{"compound": "gaseous TiI4", "system": "name: titanium tetraiodide", "method": "ωB97M-V without VV10//ωB97X-D3(BJ)", "remark": "not checked against measurements", "α_iso (static, electronic) [Å³]": 27.1}
{"compound": "gaseous AlCl2(OEt)", "system": "name: dichloro(ethoxo)aluminium", "method": "ωB97M-V without VV10//ωB97X-D3(BJ)", "remark": "not checked against measurements", "α_iso (static, electronic) [Å³]": 11.7}
{"compound": "gaseous PtCl", "system": "name: platinum monochloride", "method": "ωB97M-V without VV10//ωB97X-D3(BJ)", "remark": "not checked against measurements", "α_iso (static, electronic) [Å³]": 7.82}
{"compound": "gaseous GaCl(NH3)", "system": "name: amminechlorogallium", "method": "ωB97M-V without VV10//ωB97X-D3(BJ)", "remark": "not checked against measurements", "α_iso (static, electronic) [Å³]": 9.74}
{"compound": "gaseous WCl3", "system": "name: tungsten trichloride", "method": "ωB97M-V without VV10//ωB97X-D3(BJ)", "remark": "not checked against measurements", "α_iso (static, electronic) [Å³]": 12.3}
{"compound": "gaseous GeMeF3", "system": "name: trifluoro(methyl)germane", "method": "ωB97M-V without VV10//ωB97X-D3(BJ)", "remark": "not checked against measurements", "α_iso (static, electronic) [Å³]": 6.00}
{"compound": "gaseous FeCp(CO)2", "system": "name: dicarbonyl(cyclopentadienyl)iron", "method": "ωB97M-V without VV10//ωB97X-D3(BJ)", "remark": "not checked against measurements", "α_iso (static, electronic) [Å³]": 16.3}
{"compound": "gaseous Ga(allyl)Me2", "system": "name: (allyl)dimethylgallium", "method": "ωB97M-V without VV10//ωB97X-D3(BJ)", "remark": "not checked against measurements", "α_iso (static, electronic) [Å³]": 14.0}